Simulation summary

[r2SCAN+U+rVV10] MoF5 (No. 15): E above hull = 61 meV per atom, mass density = 3.89 g/cm³ [experiment: MoF5 (C2/m): density 3.5 g/cm³]
[DFT-r2SCAN] Zn3Al (P4/mmm): wavelength of the reflectance dip = 560 nm, reflectance at the dip = 75 %
[r2SCAN+rVV10] K2BaThSe4 (No. 10): effective hole mass parallel to b = 0.85 m_e, hole effective mass at 4° from the normal to the bc plane = 0.93 m_e, m* of holes at 4° from the c-axis = 3.1 m_e
[DFT-r2SCAN] MgCu2 (Fd-3m): bare Drude plasma energy = 7.70 eV, energy of the lowest plasmon mode = 11.10 eV, quasi-static Q_LSPR (−ε_1/ε_2) at 633 nm = 1.5, solar absorptance at zero transmittance = 18 %, visible light transmittance of a 10 nm film = 38 %, mean imaginary part of the interband dielectric function from 800 to 2500 nm = 21